First-principles data

[r²SCAN+rVV10] amorphous Si72P28 oxide (remark: a learned potential made the glass; this method failed its lab check; its conductivities tend to be low): Allen-Feldman thermal conductivity (600 K) = 0.974 W/(m K)
[r²SCAN+rVV10] glassy Al₀.₄Sn₀.₃In₀.₂Ga₀.₁O₁.₆₅ (remark: a learned potential made the glass): harmonic heat capacity (100 K) = 0.173 J/(g K), harmonic heat capacity (150 K) = 0.270 J/(g K), harmonic heat capacity (200 K) = 0.350 J/(g K), harmonic heat capacity (250 K) = 0.413 J/(g K), harmonic heat capacity (300 K) = 0.461 J/(g K), harmonic heat capacity (400 K) = 0.523 J/(g K)
[r²SCAN+rVV10] amorphous As28Ge8Se59S5 (remark: a learned potential made the glass): harmonic heat capacity (500 K) = 0.326 J/(g K), harmonic heat capacity (600 K) = 0.328 J/(g K)
[r²SCAN+rVV10] glassy Te₀.₅Se₀.₃₅Ge₀.₁₅ (remark: a learned potential made the glass; this method failed its lab check; its conductivities tend to be low): Allen-Feldman thermal conductivity at 300 K = 0.121 W/(m K), thermal diffusivity at 300 K = 0.103 mm²/s
[r²SCAN+rVV10] glassy Zn₀.₆₆In₀.₂₉Si₀.₀₅O₁.₂ (remark: a learned potential made the glass): density = 5.86 g/cm³
[r2SCAN] melt-quenched amorphous Fe₀.₅₅Co₀.₂₂B₀.₁₃Mo₀.₁ (remark: a learned potential made the glass; this method failed its lab check): vibrational thermal conductivity at 300 K = 0.88 W/(m K)
[r²SCAN+rVV10] glassy Nb₀.₆₈La₀.₃₂O₂.₁₈ (remark: a learned potential made the glass): harmonic heat capacity (100 K) = 0.191 J/(g K), harmonic heat capacity (150 K) = 0.277 J/(g K), harmonic heat capacity (200 K) = 0.342 J/(g K), harmonic heat capacity (250 K) = 0.389 J/(g K), harmonic heat capacity (300 K) = 0.425 J/(g K), harmonic heat capacity (400 K) = 0.471 J/(g K)
[r²SCAN+rVV10] glassy Hf₀.₅₆Al₀.₄₄O₁.₇₈ (remark: a learned potential made the glass): electronic dielectric constant = 3.82, static dielectric constant = 15.8
[r²SCAN+rVV10] glassy Te₀.₆₆Sb₀.₁₄Ge₀.₁₂Ga₀.₀₈ (remark: a learned potential made the glass; its conductivities tend to be high): Cahill-Pohl minimum thermal conductivity at 300 K = 0.26 W/(m K), Cahill-Pohl minimum thermal conductivity at high temperature = 0.26 W/(m K), longitudinal speed of sound = 2.35 km/s, transverse speed of sound = 1.29 km/s
[r²SCAN+D3] glassy Se₀.₅₂S₀.₂₈Si₀.₂ (remark: a learned potential made the glass): formation energy = -0.285 eV/atom
[r²SCAN+rVV10] amorphous Al89Si11 oxynitride with 42% N (remark: a learned potential made the glass): mean Born charge (Al) = 2.70 e, mean Born charge (N) = -2.29 e, mean Born charge (O) = -2.01 e, mean Born charge (Si) = 3.00 e
[r2SCAN] glassy O-Sr-Ti (20 at.% Sr and 20 at.% Ti, balance O), interstitial chlorine, mean across sites, Fermi energy at the valence band edge, with molecular Cl₂ as the reference state (remark: the same calculation in HSE06 failed its lab check; a learned potential made the glass): formation energy (charge +1) = -0.40 eV, formation energy (charge 0) = 0.54 eV, formation energy (charge -1) = 1.06 eV
[r²SCAN+rVV10] amorphous Hf39Al21La20Ti20 oxide (remark: a learned potential made the glass): harmonic heat capacity (500 K) = 0.437 J/(g K), harmonic heat capacity (600 K) = 0.453 J/(g K)
[r2SCAN] glassy Hf₀.₃₁Al₀.₃La₀.₂Ti₀.₁₉O₁.₇₅ (remark: a learned potential made the glass): static dielectric constant = 17.271
[r²SCAN+rVV10] glassy SiNH (atomic ratio Si:N:H = 69:11:20, mass density 2.355 g cm⁻³) (remark: a learned potential made the glass; this method failed its lab check; its conductivities tend to be low): Allen-Feldman thermal conductivity at 300 K = 0.675 W/(m K), thermal diffusivity at 300 K = 0.367 mm²/s
[HSE06] glassy Al-N (50 at.% N, balance Al), nitrogen interstitial, mean value for the sites sampled (remark: this method failed its lab check in oxides; a learned potential made the glass): transition level above valence band (+1/0) = 1.01 eV, transition level below conduction band (+1/0) = 2.51 eV, transition level above valence band (0/-1) = 1.16 eV, transition level below conduction band (0/-1) = 2.35 eV, transition level above valence band (-1/-2) = 2.91 eV, transition level below conduction band (-1/-2) = 0.60 eV